DFT results

- BFeSr(100) surface [No. 129], 7.4 Å thick: DFT-PBEsol average nearest-neighbor distance ⟨d<sub>NN</sub>⟩ 2.240 Å, height difference between the highest and lowest nuclei in the film 5.744 Å, min. internuclear distance 1.907 Å
- Zn4O3S [I-42m], (100) surface, 11.9 Å film: DFT-r2SCAN average nearest-neighbor distance ⟨d<sub>NN</sub>⟩ 1.949 Å, height difference between the highest and lowest nuclei in the film 10.43 Å, min. internuclear distance 1.768 Å
- BaCl<sub>4</sub>Sr(11-20) surface [No. 166], 5.0 Å thick: DFT-HSE06 average nearest-neighbor distance ⟨d<sub>NN</sub>⟩ 2.929 Å, height difference between the highest and lowest nuclei in the film 2.927 Å, min. internuclear distance 2.871 Å
- AgCuScY(110) surface [No. 99], 4.8 Å thick: DFT-r2SCAN average nearest-neighbor distance ⟨d<sub>NN</sub>⟩ 2.663 Å, height difference between the highest and lowest nuclei in the film 2.606 Å, min. internuclear distance 2.556 Å
- Ca2PdCuAl4 [Amm2], (010) surface, 8.3 Å film: DFT-r2SCAN average nearest-neighbor distance ⟨d<sub>NN</sub>⟩ 2.641 Å, height difference between the highest and lowest nuclei in the film 6.351 Å, min. internuclear distance 2.479 Å
- Cl<sub>2</sub>CuK, (11-20)-cut slab, thickness t ≈ 10 Å (ordered-cell indices), Cs substitution at the outermost K sites: DFT-PBEsol average nearest-neighbor distance ⟨d<sub>NN</sub>⟩ 2.356 Å, height difference Δz between the highest and lowest atoms 7.634 Å, substituent–host nearest-neighbor distance in the film 3.333 Å
- Ni<sub>2</sub>Y<sub>3</sub>Zn(101) surface [No. 123], 6.5 Å thick: DFT-r2SCAN average nearest-neighbor distance ⟨d<sub>NN</sub>⟩ 2.734 Å, height difference between the highest and lowest nuclei in the film 5.372 Å, min. internuclear distance 2.602 Å
- CrCs<sub>4</sub>Te<sub>4</sub>(110) surface [No. 121], 21.2 Å thick: DFT-r2SCAN average nearest-neighbor distance ⟨d<sub>NN</sub>⟩ 3.120 Å, height difference between the highest and lowest nuclei in the film 20.81 Å, min. internuclear distance 2.519 Å